Computed values

Q: What does PBE0-1/3 give for a substitutional lithium impurity at the calcium site (Li_Ca) in CaV₂O₅ (#11) (sublattice concentration 1/4)?
A: The theoretical E_LUMO − E_HOMO is 0.000 eV.

Task: estimate the TM result for a substitutional gold impurity at the silver site (AuAg) (next to 12 Ag) in PtAg₄ (#166) (sublattice concentration 1/28) (remark: doubtful: it includes the strain energy of another functional's geometry).
Answer: ΔE_sub -0.17 eV

Q: What does DFT (PBEsol) give for a neutral Ge-on-Sn antisite in SnGeSi6 (P3m1) (32-atom cell)?
A: The near-Fermi-level density of states (DOS, window half-width ≈ 0.4 eV) is 0.089 states/eV per atom.

Task: estimate the DFT (PBEsol) result for MoIr₈ (#139).
Answer: theoretical Eg 0.00 eV